{"compound": "S3 Se1 Sn2", "space_group": "Imm2, orthorhombic", "system": "neutral interstitial Li, 24-atom supercell, elemental reference states", "method": "PBEsol+D3(BJ)", "remark": "doubtful: it includes the strain energy of another functional's geometry", "defect formation enthalpy ΔHf [eV]": -2.13}
{"compound": "C5 Si4 Sn1", "space_group": "Cm, monoclinic", "system": "neutral missing C atom (site 3 of 5), 30-atom supercell, elemental reference states", "method": "PBEsol", "defect formation enthalpy ΔHf [eV]": 4.47}
{"compound": "Al5 As3 P1 Sb1", "space_group": "P1, triclinic", "system": "neutral missing Al atom (next to 1 As, 1 P and 2 Sb), 30-atom supercell, elemental reference states", "method": "rev-vdW-DF2", "remark": "doubtful: it includes the strain energy of another functional's geometry", "defect formation enthalpy ΔHf [eV]": 2.61}
{"compound": "tantalum metal", "space_group": "Im-3m, cubic", "system": "neutral Ta interstitial, 32-atom supercell, elemental reference states", "method": "PBEsol", "defect formation enthalpy ΔHf [eV]": 7.02}
{"compound": "Ga5AlSb6", "space_group": "P3m1", "system": "neutral Ga vacancy (site 1 of 5), 36-atom cell, from the pure elements", "method": "LDA", "remark": "doubtful: it includes the strain energy of another functional's geometry", "defect formation enthalpy ΔHf [eV]": 2.18}
{"compound": "silicon dioxide", "space_group": "I-4m2, tetragonal", "system": "neutral missing O atom (site 1 of 3), oxygen-rich, 30 atoms/cell", "method": "RPBE", "remark": "doubtful: it includes the strain energy of another functional's geometry", "defect formation enthalpy ΔHf [eV]": 4.78}
{"compound": "KNa4Cl5", "space_group": "C2/m", "system": "neutral Na interstitial, 30-atom cell, from the pure elements", "method": "PBE", "remark": "doubtful: it relaxed to a cell whose proportions differ from the given one's by over 8%", "defect formation enthalpy ΔHf [eV]": 2.30}
{"compound": "zinc germanate", "space_group": "I-42d, tetragonal", "system": "neutral missing Zn atom, 28-atom supercell, elemental reference states", "method": "PBE", "remark": "doubtful: it includes the strain energy of another functional's geometry", "defect formation enthalpy ΔHf [eV]": 6.19}
{"compound": "Mg2TiGeO6", "space_group": "R3", "system": "neutral Ge interstitial, 40-atom cell, from the pure elements", "method": "LDA", "remark": "doubtful: it includes the strain energy of another functional's geometry", "defect formation enthalpy ΔHf [eV]": 4.62}
{"compound": "platinum", "space_group": "Fm-3m, cubic", "system": "neutral Pt interstitial, 27-atom supercell, elemental reference states", "method": "GFN1-xTB (tight binding)", "defect formation enthalpy ΔHf [eV]": 3.51}
{"compound": "Ga2 Nb3", "space_group": "P4/mbm, tetragonal", "system": "neutral missing Nb atom (6-fold site), gallium-rich, 30 atoms/cell", "method": "PBEsol", "defect formation enthalpy ΔHf [eV]": 2.64}
{"compound": "H6 La1 O6 Y1", "space_group": "P-6, hexagonal", "system": "neutral missing H atom (site 2 of 2), 28-atom supercell, elemental reference states", "method": "PBE", "remark": "doubtful: it includes the strain energy of another functional's geometry", "defect formation enthalpy ΔHf [eV]": 2.73}